Simulation summary

Q: What does LAK on r2SCAN geometries give for a Zn atom (bonded to 4 O; 3.98 Å from the defect) at interstitial H (charge -1; as H on metal; nearest metals Zn at 1.7 Å, Ga at 1.7 Å, Zn at 2.9 Å, Zn at 3.0 Å and In at 3.3 Å) in a-InGaZnO (In:Ga:Zn = 1:1:2) (remark: such values missed their lab check; a learned potential made the glass; usually not the lowest form at this charge; includes a lasting rearrangement of the glass)?
A: The QCC C_Q for Zn-67 is 34.1 MHz.